1. Cs$_{2}$SrPbCl$_{6}$ (cesium strontium lead chloride) (Fm-3m): DFT-LDA energy of formation -2.06 eV/atom
2. Mg2ZrCu (I4/mmm): r2SCAN+SOC energy of formation -0.08 eV/atom
3. Co$_{2}$YSiP (I4mm): r2SCAN meta-GGA energy of formation -0.94 eV/atom
4. V$_{2}$Co intermetallic (I4/mcm): BEEF-vdW lowest optical phonon at the zone centre (negative if imaginary) 155.9 cm⁻¹
5. CaBaLi$_{2}$SbAs (C2/m): r2SCAN meta-GGA (remark: doubtful) mean electron mass 0.42 m_e
6. Sc$_{5}$Co$_{4}$Ni intermetallic (P4/mmm): PBEsol+DMFT largest lasting moment of a d shell in the paramagnet 0.322 μB, largest instantaneous moment of a d shell 1.439 μB, mass enhancement of the quasiparticles 1.529
7. La$_{2}$AgIn$_{3}$ intermetallic (P3m1), at 1.5 gigapascals: HSE06 hybrid DFT lowest optical phonon at the zone centre (negative if imaginary) 77.93 cm⁻¹
8. TiMo intermetallic (Cmmm): DFT-LDA calculated band gap 0.00 eV
9. LiAg3TiSe4 (P-43m): SevenNet-l3i5+D3(BJ) (machine-learned potential) energy of formation -0.54 eV/atom
10. Pt$_{2}$Cs$_{4}$S$_{2}$TeSe (Cm), at 4 gigapascals: HSE06 hybrid DFT calculated smallest direct gap 2.311 eV
11. SnIrF$_{6}$ (tin iridium fluoride) (R-3): DFT (PBEsol) (remark: doubtful) density of states within about 0.2 eV of the Fermi level 0.775 states/eV per atom
12. TaZr$_{2}$C$_{2}$N (I4/mmm): HISS density of states within about 0.2 eV of the Fermi level 0.198 states/eV per atom